rhombohedral sodium niobate (R3c) by LAK (remark: doubtful: it includes the strain energy of another functional's geometry) → relative energy E_rel (reference: Pm-3m structure) -56.24 meV atom⁻¹
PbHfO3 (lead hafnate) (Amm2) by WC → relative energy E_rel (reference: Pm-3m structure) -13.74 meV atom⁻¹
CsPbBr3 (cesium lead bromide) (Amm2) by PET-OMAD-S (machine-learned potential) → relative energy E_rel (reference: Pm-3m structure) -17.05 meV atom⁻¹
Sb (P63/mmc) by LDA (remark: doubtful: it includes the strain energy of another functional's geometry) → relative energy E_rel (reference: Pm-3m structure) 234.1 meV atom⁻¹
cubic lead titanate, started as Pmmm by optB88-vdW+U → relative energy E_rel (reference: Pm-3m structure) 0.00 meV atom⁻¹
InWO3 (Pm-3m), started as R3c by PET-OMat-S (machine-learned potential) → relative energy E_rel (reference: Pm-3m structure) -0.63 meV atom⁻¹
simple cubic silicon, started as R-3m by SCC-DFTB (tight binding) (remark: doubtful: it includes the strain energy of another functional's geometry) → relative energy E_rel (reference: Pm-3m structure) -3.61 meV atom⁻¹
YAlO3 (yttrium orthoaluminate) (R-3c) by PBE (remark: doubtful: it includes the strain energy of another functional's geometry) → relative energy E_rel (reference: Pm-3m structure) -115.5 meV atom⁻¹
S (sulfur) (P3221) by PET-OMAD-S (machine-learned potential) (remark: doubtful: it includes the strain energy of another functional's geometry) → relative energy E_rel (reference: Pm-3m structure) -397.4 meV atom⁻¹
BiAlO3 (P4mm) by MACE-MPA-0 (machine-learned potential) → relative energy E_rel (reference: Pm-3m structure) -90.16 meV atom⁻¹
Ni3Fe (Fm-3m) by EAM (force field) → relative energy E_rel (reference: Pm-3m structure) 168.9 meV atom⁻¹
Sn (tin) (Pmmn) by LDA (remark: doubtful: it includes the strain energy of another functional's geometry) → relative energy E_rel (reference: Pm-3m structure) -32.13 meV atom⁻¹
t-tellurium by PBE+D3(BJ) (remark: doubtful) → relative energy E_rel (reference: Pm-3m structure) -21.16 meV atom⁻¹
tetragonal barium titanate (P4mm) by MACE-MPA-0+D3(BJ) (machine-learned potential) → relative energy E_rel (reference: Pm-3m structure) -4.51 meV atom⁻¹
CsHgBr3 (P63mc) by PBE+D3(BJ) (remark: doubtful: it includes the strain energy of another functional's geometry) → relative energy E_rel (reference: Pm-3m structure) -9.28 meV atom⁻¹
rhombohedral lanthanum gallate (R-3c), started as R3c by MACE-MPA-0+D3(BJ) (machine-learned potential) → relative energy E_rel (reference: Pm-3m structure) -53.15 meV atom⁻¹
CaZrO3 (calcium zirconate) (R-3) by vdW-DF-cx (remark: doubtful: it includes the strain energy of another functional's geometry) → relative energy E_rel (reference: Pm-3m structure) -165.6 meV atom⁻¹
body-centered cubic arsenic by CHGNet 0.3.0 (machine-learned potential) (remark: doubtful: it includes the strain energy of another functional's geometry) → relative energy E_rel (reference: Pm-3m structure) 294.0 meV atom⁻¹
CaSnO3 (calcium stannate) (R3m) by LDA → relative energy E_rel (reference: Pm-3m structure) -29.10 meV atom⁻¹
rhombohedral PbZrO3 (R3m) by PBE → relative energy E_rel (reference: Pm-3m structure) -49.96 meV atom⁻¹
Bi (bismuth) (C2/m) by SevenNet-l3i5 (machine-learned potential) → relative energy E_rel (reference: Pm-3m structure) 4.42 meV atom⁻¹
clausthalite (lead selenide) by LDA → relative energy E_rel (reference: Pm-3m structure) -199.4 meV atom⁻¹